First-principles data

[r²SCAN on HSE06 geometries] β-Si3N4 (P63/m, #176), Ti interstitial, charge +2, spin 1, about S6 symmetry, nucleus: N with 3 Si at 1.77 to 1.78 Å and 1 Ti at 2.39 Å, 2.39 Å from the atom with the most spin, mean of 6 alike: CQ(¹⁴N) = -1.38 MHz, net spin within the atom's Voronoi cell = 0.011 electrons
[RPBE] Mn on the Ru site at the Σ3 (112)[1-10] symmetric tilt grain boundary of CsCl-type RuAl, 1.15 solute atoms per nm² (remark: not checked against measurements): E_seg at the most stable site vs. the same site type in bulk RuAl (negative if bound) = -0.27 eV